First-principles data

Y₂MnGa₆ (No. 225) / r2SCAN / mean Bader charge (Y): 1.61 e / mean Bader charge (Mn): 0.26 e / mean Bader charge (Ga): -0.58 e